Computed values

Sr2CaMg3 (space group P4/mmm), (110) surface, 11.5 Å film; HSEsol; density of states within about 0.2 eV of the Fermi level 0.776 states/eV per atom